r²SCAN+rVV10 run on Pm-3m RuAl(110) on Fm-3m TbN(100) finished: shortest interatomic distance across the interface = 2.03 Å, dipole potential step across the interface = 1.82 eV
r²SCAN+rVV10 run on CoGa (110)/lanthanum copper oxyselenide (100) junction finished: shortest interatomic distance across the interface = 2.06 Å, dipole potential step across the interface = 2.10 eV